Task: estimate the optPBE-vdW result for ordered GeSe<sub>0.5</sub>Te<sub>0.5</sub> in P2<sub>1</sub>/m (remark: doubtful: the gap is so narrow that the bands may be inverted).
Answer: mean electron mass 0.18 electron masses

Task: estimate the SevenNet-l3i5 (machine-learned potential) result for Ge3SnPb4 in Cm (remark: doubtful: it relaxed to a cell whose proportions differ from the given one's by over 8%).
Answer: energy of formation 0.18 eV per atom

Q: What does HSE06+D3(BJ) give for oxygen substituting for sulfur (site 1 of 2) in AsS in P2<sub>1</sub>2<sub>1</sub>2<sub>1</sub> (substituted fraction x = 1/16)?
A: The computed widest gap near the Fermi level is 2.465 eV and the computed gap between filled and empty levels is 2.465 eV.
Measurements on undoped AsS (realgar, P21/c) find a band gap of 2.5 eV.

Task: estimate the r²SCAN result for Sn substituting for As in La2Pd2PAsO2 in P4mm (1 in 4).
Answer: lattice constant a 4.193 Å, lattice constant c 8.496 Å, mean distance from the doped site to its 4 nearest neighbours 2.681 Å and change in volume per atom 1.799 %

Task: estimate the PBEsol result for cobalt substituting for nickel (12-fold site) in LaNi<sub>6</sub>Cu<sub>6</sub> intermetallic in C2/m (substituted fraction x = 1/12) (remark: doubtful).
Answer: net spin moment of the cell 1.604 μB

Q: What does PBEsol+D3(BJ) give for RbGeSbBr<sub>6</sub>(11-20) surface in P312 (d<sub>slab</sub> = 7.2 Å)?
A: The electron affinity is 3.41 eV.

Task: estimate the PBEsol result for zirconium substituting for scandium (site 1 of 2) in yttrium scandium antimonide YSc<sub>3</sub>Sb<sub>4</sub> in Cmmm (substituted fraction x = 1/12).
Answer: density of states within about 0.4 eV of the Fermi level 0.228 states/eV per atom

Q: What does BLYP give for pyrite PdN<sub>2</sub> (remark: doubtful: it includes the strain energy of another functional's geometry)?
A: The energy of formation is 0.69 eV per atom.

Task: estimate the r²SCAN result for the cesium gallium sulfide CsGaS<sub>3</sub> in P2<sub>1</sub>/c.
Answer: lattice constant a 7.661 Å, lattice constant b 12.63 Å and lattice constant c 6.469 Å

Task: estimate the HSE06 result for the calcium magnesium zinc oxide CaMg<sub>6</sub>ZnO<sub>8</sub> in P4/mmm.
Answer: computed widest gap near the Fermi level 4.510 eV and computed gap between filled and empty levels 4.510 eV

Task: estimate the PET-MAD-S 1.6 (machine-learned potential) result for a neutral N interstitial in Th7Te12 in P-6 (38-atom cell, Te-rich).
Answer: defect formation energy -3.54 eV

Task: estimate the HSE06+D3(BJ) result for Pt<sub>2</sub>PdTe<sub>4</sub>Se<sub>2</sub> in Cm.
Answer: energy of formation -0.46 eV per atom

Task: estimate the BLYP result for neutral antisite cobalt on the silver sublattice in Co<sub>2</sub>AgAl<sub>2</sub> intermetallic in R3m (cell size N<sub>atoms</sub> = 35).
Answer: density of states within about 0.4 eV of the Fermi level 0.938 states/eV per atom, spin polarisation near the Fermi level -43.60 %, net spin moment of the cell 13.43 μB and largest spin moment on one atom 1.400 μB

Q: What does HISS+SOC give for an isolated sheet of vanadium telluride V<sub>3</sub>Te<sub>2</sub> in I4/mmm (3-layer stack)?
A: The work function is 4.05 eV.

Task: estimate the HSE06 result for ordered Ba<sub>0.5</sub>Ca<sub>0.5</sub>S(11-20) surface in P6<sub>3</sub>/mmc (d<sub>slab</sub> = 8.3 Å).
Answer: computed smallest direct gap 3.090 eV

Task: estimate the PBEsol+DMFT result for the magnesium titanium carbide MgTi<sub>2</sub>C in R-3m.
Answer: largest lasting moment of a d shell in the paramagnet 0.074 μB, largest instantaneous moment of a d shell 1.588 μB and mass enhancement of the quasiparticles 1.105